compound & space group & case & functional & remark & result \\
\hline
MgHfZn & P4/nmm & - & PET-OMat-S (machine-learned potential) & - & Hill-averaged shear modulus G_H 37.50 GPa; E_Hill 94.70 GPa; elastic stiffness coefficient c11 108.1 GPa; elastic stiffness coefficient c12 35.11 GPa; elastic stiffness coefficient c13 57.36 GPa; elastic stiffness coefficient c33 83.36 GPa \\
Ta4Os & I4/m & - & PET-OMat-S (machine-learned potential) & - & Hill-averaged shear modulus G_H 82.91 GPa; E_Hill 221.8 GPa; elastic stiffness coefficient c11 322.3 GPa; elastic stiffness coefficient c12 166.1 GPa; elastic stiffness coefficient c13 183.7 GPa; elastic stiffness coefficient c33 345.4 GPa \\
HgZn7S6Se2 & P3m1 & - & PET-OMat-S (machine-learned potential) & - & Hill-averaged shear modulus G_H 28.84 GPa; E_Hill 74.85 GPa; elastic stiffness coefficient c11 100.1 GPa; elastic stiffness coefficient c12 45.20 GPa; elastic stiffness coefficient c13 36.14 GPa; elastic stiffness coefficient c33 120.5 GPa \\
LaFe7O12 & Im-3 & - & MACE-MPA-0 (machine-learned potential) & - & Hill-averaged shear modulus G_H 55.89 GPa; E_Hill 150.3 GPa; elastic stiffness coefficient c11 205.8 GPa; elastic stiffness coefficient c12 138.2 GPa; elastic stiffness coefficient c44 78.30 GPa; Poisson's ratio (Voigt–Reuss–Hill average) 0.344 \\
MgHg3Se3Te & P3m1 & - & PBEsol & - & Hill-averaged shear modulus G_H 13.41 GPa; E_Hill 36.72 GPa; elastic stiffness coefficient c11 66.26 GPa; elastic stiffness coefficient c12 41.33 GPa; elastic stiffness coefficient c13 33.28 GPa; elastic stiffness coefficient c33 73.57 GPa \\
U2PdC2 & I4/mmm & - & MACE-MPA-0 (machine-learned potential) & - & Hill-averaged shear modulus G_H 62.19 GPa; E_Hill 164.4 GPa; elastic stiffness coefficient c11 227.3 GPa; elastic stiffness coefficient c12 130.7 GPa; elastic stiffness coefficient c13 107.4 GPa; elastic stiffness coefficient c33 238.4 GPa \\
TlAlPAs & Pmm2 & - & MACE-MPA-0 (machine-learned potential) & - & Hill-averaged shear modulus G_H 20.34 GPa; E_Hill 55.20 GPa; Poisson's ratio (Voigt–Reuss–Hill average) 0.357; isotropic aggregate V_P 4.071 km/s; polycrystalline transverse sound velocity 1.921 km/s; elastic-constant Debye temperature T_D 218.9 K \\
V2Te & C2/m & - & PET-OMat-S (machine-learned potential) & - & Hill-averaged shear modulus G_H 46.39 GPa; E_Hill 119.3 GPa; Poisson's ratio (Voigt–Reuss–Hill average) 0.286; isotropic aggregate V_P 4.658 km/s; polycrystalline transverse sound velocity 2.549 km/s; elastic-constant Debye temperature T_D 324.2 K \\
Cr3Al4 & I4/mmm & - & PET-OMat-S (machine-learned potential) & - & Hill-averaged shear modulus G_H 82.47 GPa; E_Hill 206.6 GPa; elastic stiffness coefficient c11 229.0 GPa; elastic stiffness coefficient c12 110.4 GPa; elastic stiffness coefficient c13 103.8 GPa; elastic stiffness coefficient c33 171.8 GPa \\
Mo4AlGeC2 & P-6m2 & keeping the Nb4AlGeC2 lattice & PET-OMat-S (machine-learned potential) & - & Hill-averaged shear modulus G_H 52.59 GPa; E_Hill 136.2 GPa; elastic stiffness coefficient c11 185.9 GPa; elastic stiffness coefficient c12 63.32 GPa; elastic stiffness coefficient c13 87.93 GPa; elastic stiffness coefficient c33 145.3 GPa \\
Zr4Si4Te2SeS & Ama2 & - & MACE-MPA-0 (machine-learned potential) & doubtful: it relaxed to a cell whose proportions differ from the given one's by over 8% & Hill-averaged shear modulus G_H 47.06 GPa; E_Hill 115.8 GPa; highest phonon frequency at q = 0 for the cell used in the calculation 291.1 cm-1; energy relative to the I4mm ordering -1.521 meV atom⁻¹; Poisson's ratio (Voigt–Reuss–Hill average) 0.231; isotropic aggregate V_P 4.903 km/s \\
Sn5C3Ge2 & P3m1 & - & PET-MAD-S 1.6 (machine-learned potential) & - & Hill-averaged shear modulus G_H 41.93 GPa; E_Hill 107.3 GPa; elastic stiffness coefficient c11 131.9 GPa; elastic stiffness coefficient c12 47.48 GPa; elastic stiffness coefficient c13 49.56 GPa; elastic stiffness coefficient c33 179.2 GPa \\
Mn6Pd5Ni & Immm & - & PET-OMat-S (machine-learned potential) & not the ground state & Hill-averaged shear modulus G_H 37.08 GPa; E_Hill 100.6 GPa; Poisson's ratio (Voigt–Reuss–Hill average) 0.357; isotropic aggregate V_P 4.388 km/s; polycrystalline transverse sound velocity 2.069 km/s; elastic-constant Debye temperature T_D 283.0 K \\
vacancy-ordered double perovskite rubidium hexachlorostannate(IV) & Fm-3m & - & AM05 & - & Hill-averaged shear modulus G_H 5.04 GPa; E_Hill 12.80 GPa; elastic stiffness coefficient c11 14.43 GPa; elastic stiffness coefficient c12 6.75 GPa; elastic stiffness coefficient c44 6.04 GPa \\
MgGa2SiN4 & Pmm2 & - & PET-OMAD-S (machine-learned potential) & - & Hill-averaged shear modulus G_H 91.92 GPa; E_Hill 233.8 GPa; Poisson's ratio (Voigt–Reuss–Hill average) 0.272; isotropic aggregate V_P 7.955 km/s; polycrystalline transverse sound velocity 4.455 km/s; elastic-constant Debye temperature T_D 661.6 K \\
In2Ga2PSb3 & P-4m2 & keeping the In2Al2PSb3 lattice & PBEsol & - & Hill-averaged shear modulus G_H 27.23 GPa; E_Hill 68.98 GPa; elastic stiffness coefficient c11 89.87 GPa; elastic stiffness coefficient c12 21.20 GPa; elastic stiffness coefficient c13 36.60 GPa; elastic stiffness coefficient c33 75.13 GPa \\
VNb2CN2 & P-3m1 & - & MACE-MPA-0 (machine-learned potential) & - & Hill-averaged shear modulus G_H 132.9 GPa; E_Hill 342.9 GPa; elastic stiffness coefficient c11 444.8 GPa; elastic stiffness coefficient c12 202.4 GPa; elastic stiffness coefficient c13 195.7 GPa; elastic stiffness coefficient c33 383.4 GPa \\
Ta5C3P2 & R-3m & - & PET-OMAD-S (machine-learned potential) & - & Hill-averaged shear modulus G_H 124.3 GPa; E_Hill 319.3 GPa; elastic stiffness coefficient c11 369.3 GPa; elastic stiffness coefficient c12 137.2 GPa; elastic stiffness coefficient c13 215.4 GPa; elastic stiffness coefficient c33 354.0 GPa \\
PtPdGeSi & P4mm & - & MACE-MPA-0 (machine-learned potential) & - & Hill-averaged shear modulus G_H 52.05 GPa; E_Hill 139.6 GPa; elastic stiffness coefficient c11 174.5 GPa; elastic stiffness coefficient c12 128.1 GPa; elastic stiffness coefficient c13 104.7 GPa; elastic stiffness coefficient c33 318.7 GPa \\
MnPb4 & Fmmm & - & MACE-MPA-0 (machine-learned potential) & not the ground state & Hill-averaged shear modulus G_H 9.17 GPa; E_Hill 25.08 GPa; highest phonon frequency at q = 0 for the cell used in the calculation 134.3 cm-1; Poisson's ratio (Voigt–Reuss–Hill average) 0.368; isotropic aggregate V_P 2.140 km/s; polycrystalline transverse sound velocity 0.979 km/s \\
SiSn & P3m1 & - & r2SCAN & - & Hill-averaged shear modulus G_H 41.74 GPa; E_Hill 102.7 GPa; elastic stiffness coefficient c11 124.8 GPa; elastic stiffness coefficient c12 38.64 GPa; elastic stiffness coefficient c13 26.35 GPa \\
CsHgInF6 & P312 & - & PET-MAD-S 1.6 (machine-learned potential) & - & Hill-averaged shear modulus G_H 7.32 GPa; E_Hill 20.13 GPa; elastic stiffness coefficient c11 48.78 GPa; elastic stiffness coefficient c12 37.46 GPa; elastic stiffness coefficient c13 17.71 GPa; elastic stiffness coefficient c33 25.36 GPa \\
In3Al2N4Sb & R3m & - & SevenNet-l3i5 (machine-learned potential) & - & Hill-averaged shear modulus G_H 31.14 GPa; E_Hill 83.77 GPa; elastic stiffness coefficient c11 133.0 GPa; elastic stiffness coefficient c12 60.21 GPa; elastic stiffness coefficient c13 65.16 GPa; elastic stiffness coefficient c33 172.1 GPa \\
Cs2TlBr3 & Immm & - & PBEsol & - & Hill-averaged shear modulus G_H 6.12 GPa; E_Hill 16.13 GPa; Poisson's ratio (Voigt–Reuss–Hill average) 0.318; isotropic aggregate V_P 2.225 km/s; polycrystalline transverse sound velocity 1.150 km/s \\